Calculated properties

With r2SCAN meta-GGA, we obtain for monoclinic Ni5B3O9F (space group Cm) a max. atomic spin moment ms of 1.710 Bohr magnetons. With DFT (PBE), we obtain for rhombohedral Ta4Ge3 (space group R3m) an E_form of 0.1 eV atom⁻¹. Calculations on RuCoNi (space group P21/m) (+0.5% biaxial strain in the (100) plane) with DFT (PBEsol) yield a distance from Co to its farthest first-shell neighbor of 2.568 angstrom and a strain perpendicular to the (100) plane of -0.338 %. With DFT (PBEsol), we obtain for tetragonal Ta2NbC3 (space group I4/mmm) ([100]–[001] shear strain: +1.5%) a mean density of states in a window of roughly ±0.2 eV centred on EF of 0.278 states/eV per atom, a strain energy per atom of 1.468 meV atom⁻¹ and a σ_shear of 2.837 GPa.